monoclinic Sn<sub>4</sub>ZnNa<sub>2</sub>Ge (space group #9) by r2SCAN meta-GGA => magnetization M 0.0 μB/atom
orthorhombic NO<sub>2</sub>BiF<sub>6</sub> (space group #65) by r²SCAN+rVV10 => magnetization M 0.0 μB/atom
trigonal SnIn<sub>3</sub>MgYN<sub>6</sub> (space group #143) by r2SCAN meta-GGA => magnetization M 0.0 μB/atom
Re2SeS3 (space group Imm2) by vdW-DF-cx => magnetization M 0.0 μB/atom